Calculated properties

[transition-state theory on r²SCAN+rVV10] a-SiO2 (4.1 OH/nm²), (2,4-dimethylpentadienyl)(ethylcyclopentadienyl)ruthenium adsorbed on a full inhibitor layer of butylphosphonic acid (bound by BuPO3H2 + OH* → PC4H10O3* + H2O; 3.4 per nm²), 1.45 nm² cell, gas at 10 Pa (remark: not checked against measurements; one patch of a glass that a learned potential made; the slab has a lower form; with estimated vibrations): log10 θ_eq of the intact molecule at 250 °C, neglecting reactions = -8.4
[HSE06 ΔSCF on r²SCAN geometries] amorphous InGaZnO4 (a-InGaZnO4), O atom (of a hydroxyl; neighbours Ga at 1.89 Å (which has 4 O), Zn at 2.01 Å (5 O); H at 0.971 Å; 0.97 Å from the defect) at interstitial H (charge +1; as a hydroxyl; nearest metals Zn at 2.2 Å, Ga at 2.4 Å, In at 2.7 Å, Ga at 2.8 Å and In at 2.9 Å) (remark: a learned potential made the glass; without the cell's charged background, about 0.2 eV higher per unit of positive charge): O 1s core-level shift (CLS) from the mean O binding energy in the pristine film = 1.49 eV